First-principles data

Task: estimate the ωB97X-D3(BJ) result for gaseous Al(SH)⁻ (doublet, anion of: (sulfanyl)aluminium) (remark: more diffuse functions might bind the anion more).
Answer: Al-S distance 2.331 Å